Relaxed structures from a DFT study of P on N's site at the perfect basal screw dislocation in GaN (P63mc)

They can include metastable forms and reference structures, such as a clean host or a free molecule. Learned potentials proposed many of the starting structures, and made any amorphous part.

The defect in the dipole's cell (Ga288N287P, charge +1, net moment 1 μB), relaxed in r2SCAN:
576
Lattice="16.6421 -15.5336 1.5917 16.5744 15.5336 -1.592 0 0 12.7345" pbc="T T T"
N 23.264 7.469 -0.664
Ga 10.366 8.079 -0.633
Ga 23.25 5.535 -0.543
N 12.207 7.45 -0.478
Ga 21.422 8.107 -0.503
N 21.434 10.053 -0.489
Ga 12.212 10.664 -0.496
N 21.419 4.884 -0.384
Ga 12.22 5.499 -0.418
N 17.739 7.46 -0.402
Ga 15.898 8.091 -0.398
N 15.902 10.041 -0.406
Ga 17.741 10.681 -0.397
N 15.904 4.865 -0.31
Ga 17.736 5.511 -0.315
N 17.738 12.631 -0.325
Ga 15.901 13.263 -0.304
N 12.204 2.264 -0.182
Ga 21.338 2.938 -0.187
N 17.719 2.275 -0.124
Ga 15.885 2.916 -0.14
N 15.925 -0.316 0.14
Ga 17.751 0.328 0.118
N 21.433 -0.322 0.213
Ga 12.239 0.319 0.183
N 3.864 2.274 0.204
Ga 29.789 2.922 0.216
N 17.765 -2.903 0.324
Ga 15.926 -2.265 0.301
Ga 23.237 0.332 0.302
N 12.244 -2.915 0.392
Ga 21.451 -2.276 0.418
N 10.428 -0.321 0.38
N 25.99 2.255 0.442
Ga 10.412 -2.264 0.536
Ga 23.304 -4.854 0.649
N 23.292 -2.895 0.62
Ga 7.611 2.902 0.557
N 7.614 4.852 0.606
N 10.402 -5.498 0.659
Ga 26.038 5.53 0.678
N 27.013 -5.5 0.927
Ga 6.7 -4.841 0.945
N 9.43 7.441 0.944
Ga 24.197 8.11 0.907
N 6.691 -2.889 0.968
Ga 27.023 -2.274 1.039
N 24.215 4.869 1.017
Ga 9.443 5.487 0.961
Ga 24.206 2.919 1.119
N 20.499 7.468 1.104
Ga 13.136 8.084 1.12
N 13.14 10.034 1.1
Ga 20.504 10.686 1.119
N 28.854 -2.919 1.189
Ga 4.856 -2.268 1.176
N 27.038 -0.325 1.173
N 9.393 2.249 1.243
N 13.147 4.86 1.198
Ga 20.489 5.524 1.211
N 14.976 7.453 1.193
Ga 18.658 8.1 1.184
N 18.665 10.048 1.187
Ga 14.978 10.673 1.187
Ga 6.647 0.352 1.317
N 18.659 4.873 1.285
Ga 14.981 5.503 1.268
N 14.978 12.623 1.27
Ga 18.662 13.268 1.275
N 4.84 -0.318 1.389
N 32.542 -0.32 1.445
Ga 28.851 0.319 1.394
N 20.444 2.273 1.427
Ga 13.133 2.913 1.401
Ga 1.156 0.327 1.475
N 14.966 2.272 1.467
Ga 18.623 2.924 1.455
N 15.024 -13.267 1.724
Ga 18.686 -12.612 1.747
N 18.676 -0.318 1.737
Ga 14.996 0.323 1.715
N 13.173 -0.321 1.79
Ga 20.495 0.333 1.758
N 28.818 2.268 1.775
Ga 4.799 2.925 1.835
N 18.699 -10.662 1.908
Ga 15.028 -10.022 1.923
N 15.006 -2.906 1.908
Ga 18.684 -2.269 1.909
N 13.19 -10.667 1.993
Ga 20.537 -10.022 1.995
N 15.01 -8.076 1.994
Ga 18.695 -7.439 2.006
N 18.694 -5.489 1.998
Ga 15.009 -4.853 1.995
N 20.524 -2.904 2.009
Ga 13.168 -2.268 1.957
N 24.287 -0.31 2.011
Ga 9.445 0.322 1.962
N 6.593 2.243 2.022
Ga 26.997 2.923 2.003
N 20.533 -8.073 2.091
Ga 13.173 -7.433 2.067
N 13.171 -5.49 2.08
Ga 20.534 -4.858 2.068
N 9.463 -2.901 2.169
Ga 24.243 -2.263 2.218
N 27.001 4.865 2.206
Ga 6.664 5.485 2.187
N 9.458 -8.066 2.252
Ga 24.235 -7.454 2.294
N 24.241 -5.497 2.259
Ga 9.473 -4.848 2.264
N 7.633 -5.478 2.519
Ga 26.078 -4.864 2.504
Ga 7.641 -2.252 2.55
N 23.266 7.453 2.516
Ga 10.367 8.075 2.547
N 26.068 -2.908 2.584
N 10.389 4.851 2.594
Ga 23.263 5.504 2.619
N 12.208 7.448 2.704
Ga 21.428 8.102 2.682
N 21.435 10.051 2.695
Ga 12.212 10.662 2.685
N 3.925 -2.898 2.768
Ga 29.785 -2.276 2.807
N 7.687 -0.309 2.759
Ga 26.052 0.318 2.77
N 23.193 2.246 2.797
Ga 10.377 2.908 2.833
N 21.427 4.878 2.796
Ga 12.219 5.498 2.765
N 17.738 7.459 2.783
Ga 15.898 8.091 2.786
N 15.903 10.04 2.777
Ga 17.741 10.681 2.788
N 15.903 4.865 2.874
Ga 17.736 5.511 2.871
N 17.739 12.63 2.859
Ga 15.903 13.263 2.877
N 2.082 -0.316 3.042
N 29.791 -0.325 2.964
Ga 3.907 0.34 3.029
N 12.203 2.264 3.002
Ga 15.884 2.916 3.047
Ga 21.392 2.928 2.967
Ga 31.618 0.32 3.053
N 17.714 2.274 3.065
N 17.77 -13.261 3.318
Ga 15.948 -12.616 3.33
N 15.922 -0.317 3.325
Ga 17.747 0.327 3.303
N 21.443 -0.322 3.391
Ga 12.239 0.32 3.367
N 3.868 2.274 3.388
Ga 29.767 2.917 3.369
N 15.945 -10.668 3.498
Ga 17.781 -10.023 3.507
N 17.763 -2.904 3.508
Ga 15.925 -2.266 3.485
Ga 23.249 0.343 3.463
N 25.991 2.242 3.54
N 21.464 -10.658 3.587
Ga 12.261 -10.02 3.611
N 17.772 -8.075 3.591
Ga 15.934 -7.438 3.585
N 15.932 -5.49 3.588
Ga 17.77 -4.854 3.581
N 12.245 -2.912 3.576
Ga 21.455 -2.276 3.598
N 10.428 -0.321 3.564
N 12.24 -8.075 3.664
Ga 21.464 -7.447 3.696
N 21.466 -5.493 3.675
Ga 12.245 -4.856 3.677
Ga 10.412 -2.263 3.72
Ga 7.611 2.903 3.742
Ga 10.402 -7.432 3.826
N 10.405 -5.487 3.845
Ga 23.304 -4.857 3.827
N 23.294 -2.899 3.796
N 7.613 4.853 3.791
Ga 26.051 5.508 3.834
N 23.301 -8.095 3.863
N 27.015 -5.505 4.105
Ga 6.699 -4.837 4.133
Ga 9.444 5.487 4.145
N 9.432 7.441 4.128
Ga 24.2 8.098 4.084
N 6.691 -2.886 4.154
Ga 27.024 -2.28 4.209
N 24.224 4.855 4.194
N 27.046 -0.332 4.341
Ga 24.217 2.906 4.257
N 20.5 7.462 4.287
Ga 13.136 8.081 4.303
N 13.142 10.03 4.282
Ga 20.505 10.684 4.303
N 28.855 -2.922 4.371
Ga 4.855 -2.266 4.361
N 9.393 2.25 4.427
N 13.146 4.86 4.383
Ga 20.497 5.516 4.388
N 14.977 7.452 4.377
Ga 18.66 8.097 4.367
N 18.665 10.046 4.372
Ga 14.98 10.671 4.37
Ga 6.646 0.352 4.501
N 18.664 4.871 4.467
Ga 14.98 5.502 4.452
N 14.982 12.621 4.453
Ga 18.661 13.268 4.46
N 4.839 -0.317 4.574
N 32.545 -0.321 4.626
Ga 28.859 0.311 4.568
N 20.467 2.272 4.592
Ga 13.131 2.913 4.585
Ga 18.641 2.921 4.63
Ga 1.158 0.327 4.657
N 14.963 2.271 4.651
N 15.017 -13.265 4.9
Ga 18.692 -12.612 4.931
N 18.68 -0.318 4.917
Ga 14.995 0.323 4.899
Ga 20.501 0.333 4.934
N 28.829 2.259 4.941
N 13.173 -0.32 4.975
Ga 4.798 2.925 5.021
N 18.702 -10.662 5.092
Ga 15.025 -10.025 5.103
N 15.006 -2.907 5.093
Ga 13.169 -2.267 5.142
Ga 18.685 -2.269 5.091
Ga 9.445 0.322 5.147
Ga 27.009 2.92 5.081
N 13.189 -10.671 5.171
Ga 20.538 -10.023 5.178
N 15.01 -8.077 5.176
Ga 13.173 -7.438 5.248
Ga 18.695 -7.439 5.19
N 18.694 -5.49 5.181
Ga 15.009 -4.854 5.179
Ga 20.533 -4.861 5.25
N 20.523 -2.908 5.187
N 24.291 -0.321 5.185
N 6.592 2.244 5.207
N 20.533 -8.075 5.273
N 13.171 -5.493 5.262
N 9.463 -8.08 5.429
N 24.239 -5.508 5.437
Ga 9.471 -4.846 5.45
N 9.462 -2.9 5.354
Ga 24.243 -2.274 5.394
N 27.008 4.856 5.371
Ga 6.664 5.486 5.373
Ga 24.234 -7.462 5.475
N 7.634 -5.485 5.701
Ga 26.075 -4.879 5.679
Ga 7.64 -2.25 5.735
N 23.268 7.446 5.696
Ga 10.366 8.077 5.733
N 26.065 -2.928 5.751
N 10.388 4.852 5.779
Ga 23.268 5.497 5.79
N 7.687 -0.308 5.944
Ga 26.058 0.313 5.912
Ga 12.219 5.499 5.95
N 12.207 7.45 5.889
Ga 21.43 8.098 5.862
N 21.436 10.047 5.878
Ga 12.219 10.651 5.869
N 3.923 -2.899 5.952
Ga 29.79 -2.282 5.985
N 23.201 2.235 5.976
Ga 10.377 2.908 6.017
N 21.432 4.874 5.978
N 17.739 7.458 5.966
Ga 15.898 8.09 5.969
N 15.902 10.04 5.962
Ga 17.741 10.681 5.971
N 17.737 12.631 6.044
N 29.798 -0.33 6.143
Ga 21.4 2.924 6.141
N 15.904 4.864 6.057
Ga 17.737 5.509 6.051
Ga 15.9 13.263 6.063
N 2.079 -0.316 6.228
Ga 3.904 0.34 6.214
Ga 31.624 0.317 6.233
N 12.202 2.264 6.186
N 17.719 2.272 6.239
Ga 15.887 2.915 6.227
N 17.772 -13.261 6.498
Ga 15.95 -12.616 6.502
N 15.925 -0.317 6.508
Ga 17.752 0.325 6.485
Ga 29.796 2.916 6.521
N 21.439 -0.329 6.569
Ga 12.238 0.32 6.552
Ga 23.244 0.327 6.628
N 26.014 2.245 6.639
N 3.864 2.275 6.574
N 15.946 -10.668 6.679
Ga 17.781 -10.024 6.69
N 17.766 -2.904 6.691
Ga 15.926 -2.267 6.669
N 10.428 -0.321 6.748
N 21.464 -10.658 6.773
Ga 12.264 -10.023 6.786
N 12.242 -8.077 6.846
N 17.772 -8.075 6.775
Ga 15.934 -7.438 6.768
N 15.932 -5.49 6.772
Ga 17.771 -4.854 6.765
N 12.245 -2.913 6.76
Ga 21.451 -2.284 6.777
Ga 21.461 -7.451 6.881
N 21.461 -5.499 6.859
Ga 12.245 -4.858 6.86
Ga 10.412 -2.264 6.904
Ga 7.61 2.903 6.926
N 23.301 -8.092 7.05
Ga 10.403 -7.437 7.003
N 10.405 -5.491 7.027
Ga 23.299 -4.876 7.003
N 23.284 -2.925 6.962
N 7.613 4.853 6.975
Ga 26.051 5.514 6.996
N 27.013 -5.499 7.292
Ga 6.7 -4.84 7.314
N 6.691 -2.889 7.337
Ga 9.443 5.489 7.329
N 9.43 7.444 7.312
Ga 24.199 8.096 7.263
Ga 27.035 -2.334 7.36
Ga 24.236 2.914 7.412
N 24.229 4.856 7.375
Ga 4.855 -2.267 7.545
N 27.066 -0.388 7.463
N 20.501 7.462 7.468
Ga 13.137 8.08 7.489
Ga 18.66 8.097 7.55
N 13.141 10.03 7.471
Ga 20.505 10.683 7.485
N 28.867 -2.935 7.552
N 9.392 2.25 7.611
N 13.147 4.861 7.566
N 18.663 4.87 7.649
Ga 14.981 5.502 7.635
Ga 20.495 5.517 7.565
N 14.977 7.452 7.561
N 18.665 10.046 7.555
Ga 14.979 10.672 7.555
N 14.975 12.624 7.639
Ga 18.661 13.268 7.643
Ga 28.868 0.298 7.742
Ga 6.646 0.352 7.685
N 4.839 -0.317 7.758
N 32.537 -0.319 7.815
Ga 1.152 0.327 7.844
N 14.966 2.271 7.833
N 20.458 2.265 7.761
Ga 13.133 2.913 7.768
Ga 18.632 2.921 7.807
N 15.033 -13.268 8.075
Ga 18.685 -12.613 8.117
N 18.684 -0.319 8.102
Ga 14.997 0.323 8.082
Ga 20.508 0.326 8.118
N 28.883 2.247 8.098
Ga 27.115 2.944 8.101
N 13.174 -0.321 8.158
Ga 4.797 2.926 8.205
N 13.192 -10.673 8.349
N 18.699 -10.663 8.277
Ga 15.028 -10.025 8.284
N 15.007 -2.907 8.276
Ga 13.169 -2.268 8.325
Ga 18.687 -2.269 8.275
Ga 9.444 0.322 8.33
Ga 20.536 -10.024 8.363
N 15.011 -8.078 8.36
Ga 13.173 -7.437 8.428
Ga 18.694 -7.439 8.374
N 13.171 -5.493 8.445
N 18.695 -5.489 8.366
Ga 15.009 -4.854 8.362
Ga 20.535 -4.86 8.435
N 20.528 -2.905 8.375
N 24.232 -0.387 8.351
N 6.591 2.244 8.39
N 20.532 -8.076 8.459
N 9.463 -2.904 8.538
N 27.015 4.858 8.53
N 9.463 -8.079 8.608
N 24.238 -5.495 8.627
Ga 9.472 -4.851 8.633
Ga 24.205 -2.327 8.57
Ga 6.664 5.487 8.556
Ga 24.234 -7.455 8.662
N 7.634 -5.488 8.884
Ga 26.078 -4.87 8.871
N 26.068 -2.899 8.942
Ga 7.64 -2.252 8.918
N 23.267 7.446 8.877
Ga 10.365 8.079 8.918
Ga 26.033 0.022 9.006
N 10.389 4.852 8.962
Ga 23.261 5.499 8.968
Ga 21.428 8.098 9.045
N 3.923 -2.9 9.136
N 7.687 -0.309 9.127
Ga 12.219 5.499 9.134
N 12.206 7.451 9.073
N 17.739 7.458 9.149
N 15.902 10.041 9.146
N 21.436 10.047 9.062
Ga 12.215 10.656 9.055
Ga 29.782 -2.28 9.174
N 23.168 2.241 9.171
Ga 10.377 2.909 9.2
N 15.905 4.865 9.241
N 21.422 4.876 9.16
Ga 17.738 5.51 9.235
Ga 15.898 8.091 9.153
Ga 17.74 10.681 9.154
N 17.736 12.631 9.226
Ga 15.899 13.265 9.246
N 29.778 -0.324 9.338
Ga 21.353 2.931 9.314
N 2.079 -0.316 9.41
Ga 3.904 0.34 9.397
Ga 31.61 0.321 9.422
N 12.203 2.264 9.369
N 17.721 2.274 9.424
Ga 15.887 2.915 9.411
N 17.761 -13.26 9.687
Ga 15.934 -12.619 9.695
N 15.926 -0.317 9.691
Ga 12.239 0.32 9.734
Ga 17.753 0.326 9.668
Ga 29.747 2.92 9.747
N 21.448 -0.321 9.761
Ga 23.266 0.332 9.83
N 3.863 2.275 9.756
N 15.94 -10.67 9.865
Ga 17.778 -10.025 9.875
Ga 17.771 -4.853 9.949
N 12.244 -2.915 9.943
N 17.766 -2.903 9.875
Ga 15.927 -2.266 9.852
N 10.428 -0.321 9.931
P 25.942 2.144 9.921
N 21.464 -10.657 9.957
Ga 12.275 -10.015 9.967
N 12.244 -8.074 10.03
N 17.771 -8.076 9.959
Ga 15.934 -7.439 9.952
N 15.932 -5.491 9.955
N 21.464 -5.494 10.044
Ga 12.243 -4.86 10.043
Ga 21.452 -2.275 9.969
Ga 21.462 -7.448 10.065
Ga 10.412 -2.264 10.087
Ga 7.611 2.903 10.109
N 23.301 -8.091 10.234
Ga 10.4 -7.448 10.189
N 10.403 -5.5 10.212
Ga 23.301 -4.865 10.203
N 23.29 -2.908 10.177
N 7.614 4.854 10.158
Ga 26.05 5.469 10.196
Ga 24.202 8.089 10.447
N 27.011 -5.496 10.479
Ga 6.701 -4.843 10.498
N 6.691 -2.891 10.52
Ga 9.444 5.489 10.513
N 9.431 7.443 10.496
Ga 27.024 -2.317 10.596
N 24.186 4.877 10.58
N 28.857 -2.922 10.741
Ga 4.855 -2.268 10.727
N 27.038 -0.34 10.729
N 13.147 4.861 10.749
N 14.976 7.454 10.744
N 20.501 7.465 10.653
Ga 13.136 8.084 10.673
Ga 18.659 8.098 10.733
N 13.14 10.034 10.653
N 18.665 10.047 10.738
Ga 14.979 10.673 10.738
Ga 20.504 10.685 10.668
N 9.393 2.25 10.794
Ga 23.93 2.97 10.781
N 18.662 4.872 10.834
Ga 14.981 5.503 10.819
Ga 20.493 5.52 10.755
N 14.976 12.624 10.822
Ga 18.661 13.269 10.826
N 4.839 -0.318 10.94
Ga 28.853 0.316 10.949
Ga 6.646 0.352 10.868
N 32.536 -0.318 10.996
Ga 1.152 0.328 11.026
N 14.966 2.271 11.017
N 20.462 2.278 10.963
Ga 13.133 2.913 10.951
Ga 18.631 2.923 10.997
N 15 -13.263 11.273
Ga 18.685 -12.612 11.299
N 13.174 -0.321 11.341
N 18.683 -0.315 11.285
Ga 14.997 0.323 11.265
Ga 20.505 0.336 11.302
N 28.832 2.268 11.355
Ga 4.797 2.926 11.387
N 13.179 -10.67 11.541
N 18.699 -10.662 11.46
Ga 15.022 -10.027 11.471
Ga 20.536 -10.023 11.547
N 15.009 -8.079 11.544
N 18.695 -5.489 11.549
Ga 15.01 -4.853 11.545
N 15.007 -2.906 11.459
Ga 13.168 -2.269 11.508
Ga 18.686 -2.267 11.46
Ga 9.445 0.322 11.513
N 20.533 -8.074 11.643
Ga 13.175 -7.433 11.613
Ga 18.694 -7.439 11.558
N 13.172 -5.491 11.629
Ga 20.534 -4.858 11.62
N 20.525 -2.904 11.56
N 24.277 -0.309 11.58
N 6.592 2.243 11.573
N 9.463 -2.904 11.72
Ga 27.072 3.013 11.742
Ga 6.664 5.487 11.74
N 9.463 -8.11 11.793
Ga 24.234 -7.456 11.847
N 24.24 -5.498 11.814
Ga 9.472 -4.851 11.815
Ga 24.237 -2.264 11.775
N 27.007 4.917 11.784
N 7.635 -5.493 12.067
Ga 26.075 -4.869 12.061
N 26.063 -2.909 12.143
Ga 7.641 -2.251 12.101
N 10.389 4.851 12.145
N 3.923 -2.899 12.318
N 7.687 -0.309 12.31
Ga 26.036 0.318 12.345
Ga 29.784 -2.275 12.363
N 23.135 2.255 12.42
Ga 10.378 2.908 12.383
N 29.786 -0.323 12.522
N 2.079 -0.315 12.592
Ga 3.905 0.34 12.579
Ga 31.617 0.318 12.607
N 17.761 -13.26 12.868
Ga 15.936 -12.617 12.876
N 15.94 -10.668 13.049
N 21.464 -10.658 13.139
Ga 17.778 -10.024 13.058
N 17.771 -8.075 13.142
Ga 15.933 -7.438 13.135
N 15.932 -5.49 13.139
Ga 17.77 -4.853 13.132
Ga 12.279 -10.001 13.162
N 12.246 -8.065 13.214
Ga 21.464 -7.445 13.248
N 21.466 -5.491 13.227
Ga 12.243 -4.86 13.227
N 23.301 -8.092 13.417
Ga 10.397 -7.447 13.37
